Task: estimate the B3LYP-D4/C-PCM with no outer waters result for [Mn(NH₃)₆]²⁺(aq) (octahedral, spin multiplicity 6).
Answer: Mn–NH3 bond length 2.305 Å